formula & case & theory & remark & pre-recoil average Bader net charge of the silicon atoms bonded to it [e] \\
\hline
Si(100)(2×1) with OH–Si–Si–H dimers all oriented the same way in the row, after F replaces 1.7 OH/nm² & recoil ejection of F from the surface, F bonded to 1 surface Si atom and 0.66 Å lower than the highest atom, initial velocity along the outward normal, 1.18 nm² supercell, T = 0 K & r2SCAN meta-GGA & Bader's method divides the host's own bonds unreliably & 0.75 \\